Calculations on Na2ZnPbSn4 in Cc with r²SCAN yield a r2SCAN phonon thermal conductivity in the a direction at 300 K from Boltzmann transport theory of 0.80 W m-1 K-1, a phonon thermal conductivity along b at 300 K from r²SCAN Boltzmann transport calculations of 0.71 W m-1 K-1, a κL along c at 300 K (r2SCAN-BTE) of 0.72 W m-1 K-1, a r2SCAN BTE mean free path Λ50 at 50% thermal conductivity accumulation at 300 K of 46.5 nm, a Tr(κL)/3 of the isotopically pure material at 300 K (BTE, r2SCAN functional) of 0.75 W m-1 K-1 and a four-phonon scattering fraction for heat-carrying modes at 300 K from the Boltzmann transport equation with r2SCAN of 11.0 %.
With r²SCAN, we obtain for MgBe2S3 in Cc a r2SCAN phonon thermal conductivity in the a direction at 300 K from Boltzmann transport theory of 22.37 W m-1 K-1, a phonon thermal conductivity along b at 300 K from r²SCAN Boltzmann transport calculations of 22.10 W m-1 K-1, a κL along c at 300 K (r2SCAN-BTE) of 22.26 W m-1 K-1, a r2SCAN BTE mean free path Λ50 at 50% thermal conductivity accumulation at 300 K of 120.2 nm, a Tr(κL)/3 of the isotopically pure material at 300 K (BTE, r2SCAN functional) of 22.73 W m-1 K-1 and a four-phonon scattering fraction for heat-carrying modes at 300 K from the Boltzmann transport equation with r2SCAN of 4.1 %.
With r²SCAN, we obtain for Lu2Mo4O15 in P2_1/c a r2SCAN phonon thermal conductivity in the a direction at 300 K from Boltzmann transport theory of 1.30 W m-1 K-1, a phonon thermal conductivity along b at 300 K from r²SCAN Boltzmann transport calculations of 1.37 W m-1 K-1, a κL along c at 300 K (r2SCAN-BTE) of 1.03 W m-1 K-1, a r2SCAN BTE mean free path Λ50 at 50% thermal conductivity accumulation at 300 K of 14.6 nm, a Tr(κL)/3 of the isotopically pure material at 300 K (BTE, r2SCAN functional) of 1.23 W m-1 K-1 and a four-phonon scattering fraction for heat-carrying modes at 300 K from the Boltzmann transport equation with r2SCAN of 31.3 %.
Calculations on In2SeS2 in I4_1md with r²SCAN+rVV10 yield a r2SCAN phonon thermal conductivity in the a direction at 300 K from Boltzmann transport theory of 1.45 W m-1 K-1, a phonon thermal conductivity along b at 300 K from r²SCAN Boltzmann transport calculations of 1.45 W m-1 K-1, a κL along c at 300 K (r2SCAN-BTE) of 1.28 W m-1 K-1, a r2SCAN BTE mean free path Λ50 at 50% thermal conductivity accumulation at 300 K of 18.5 nm, a Tr(κL)/3 of the isotopically pure material at 300 K (BTE, r2SCAN functional) of 1.40 W m-1 K-1 and a four-phonon scattering fraction for heat-carrying modes at 300 K from the Boltzmann transport equation with r2SCAN of 33.9 %.